DFT results

Mg1 Pb3 Se4 in I4/mmm by GGA-PBEsol -> ΔHf -0.67 eV atom⁻¹
Ge1 Pb1 Se4 Sr1 in Ama2, +3.6% shear strain between [100] and [010] by LDA -> calculated Eg (direct) 1.405 eV